First-principles data

At the GAM level, the (10-10) surface of ScAuSn in P63mc (15.7 Å film) (remark: doubtful: it includes the strain energy of another functional's geometry) shows a surface energy of 0.85 J/m2.

According to DFT-r2SCAN, cubic Ta-Sn compound Ta₃Sn in Pm3̄n has a formation energy of -0.07 eV/atom.